Calculated properties

compound & symmetry & case & method & remark & top optical phonon [cm⁻¹] \\
\hline
WMoS2Se2 & P-6m2 & -1% biaxial strain in the (0001) plane & PBE+D3(BJ) & without LO-TO splitting & 429 \\
MgScGaSnN₄ & Pm & +1.2% isotropic strain within the (100) plane & DFT (PBEsol) & without LO-TO splitting & 673 \\